Computed values

Crystal  Symmetry  Case  Theory  Remark  Result
monoclinic HfO₂  -  Cuᵢ-Sr_Hf, charge 0, spin 1/2, about C1 symmetry, nucleus: O with 1 Cu at 1.91 Å, 2 Hf at 2.04 to 2.14 Å and 1 Sr at 2.36 Å, 1.91 Å from the atom with the most spin  DD-PBE0 on HSE06 geometries  -  Fermi contact hyperfine coupling a_iso of ¹⁷O -39.3 MHz; ¹⁷O anisotropic HFCC A_aniso (A∥ = A_iso + 2A_aniso) -16.3 MHz; ¹⁷O NQCC -4.33 MHz; integrated spin magnetization in the atom's Voronoi volume 0.091 electrons
alpha-Al2O3  R-3c  interstitial Ag, charge +2, spin 1/2, about Ci symmetry, nucleus: O with 4 Al at 1.92 to 2.10 Å and 1 Ag at 2.07 Å, 2.07 Å from the atom with the most spin, mean of 4 alike  r²SCAN on HSE06 geometries  in a test radical the isotropic part was over 25% off the all-electron value  Fermi contact hyperfine coupling a_iso of ¹⁷O -44.5 MHz; ¹⁷O anisotropic HFCC A_aniso (A∥ = A_iso + 2A_aniso) -24.5 MHz
HfO₄Zr  Pc  W_Hf center, polar orthorhombic phase, Hf and Zr in alternate (001) planes, charge +1, spin 1/2, about C1 symmetry, nucleus: O with 1 W at 2.06 Å, 2 Zr at 2.17 to 2.32 Å and 1 Hf at 2.28 Å, 2.06 Å from the atom with the most spin  HSE06 hybrid DFT  -  Fermi contact hyperfine coupling a_iso of ¹⁷O 0.62 MHz; ¹⁷O anisotropic HFCC A_aniso (A∥ = A_iso + 2A_aniso) -4.91 MHz; ¹⁷O NQCC -2.15 MHz; quadrupole asymmetry parameter 0.73; integrated spin magnetization in the atom's Voronoi volume 0.038 electrons; site-projected net spin of p character (PAW sphere) 0.011 electrons
baddeleyite (O₂Zr)  -  Y_Zr-N_O, charge -1, spin 1/2, on the O site with 4 Zr at a mean 2.21 Å, about C1 symmetry, nucleus: O with 3 Zr at 2.05 to 2.17 Å, 2.85 Å from the atom with the most spin  HSE06 hybrid DFT  this charge is never the stable one  Fermi contact hyperfine coupling a_iso of ¹⁷O -6.89 MHz; ¹⁷O anisotropic HFCC A_aniso (A∥ = A_iso + 2A_aniso) -4.86 MHz; ¹⁷O NQCC -0.63 MHz; quadrupole asymmetry parameter 0.41; integrated spin magnetization in the atom's Voronoi volume 0.028 electrons; PAW-sphere s spin population of the atom 0.001 electrons
α-quartz O₂Si  P3₂21  Os_Si center, charge +2, spin 1, about C2 symmetry, nucleus: O with 1 Si at 1.72 Å and 1 Os at 1.77 Å, 1.77 Å from the atom with the most spin, mean of 2 alike  PBEsol on HSE06 geometries  the ground state is unsure  Fermi contact hyperfine coupling a_iso of ¹⁷O -5.67 MHz; ¹⁷O anisotropic HFCC A_aniso (A∥ = A_iso + 2A_aniso) 7.81 MHz; ¹⁷O NQCC -5.30 MHz; integrated spin magnetization in the atom's Voronoi volume 0.187 electrons
rock-salt MgO  -  V_Mg-Li_Mg, charge -1, spin 1, about C2v symmetry, nucleus: O with 4 Mg at 2.10 to 2.20 Å and 1 Li at 2.22 Å, with the most spin, mean of 2 alike  PBEsol on HSE06 geometries  -  Fermi contact hyperfine coupling a_iso of ¹⁷O -13.2 MHz; ¹⁷O anisotropic HFCC A_aniso (A∥ = A_iso + 2A_aniso) -36.8 MHz; ¹⁷O NQCC -8.95 MHz; integrated spin magnetization in the atom's Voronoi volume 0.553 electrons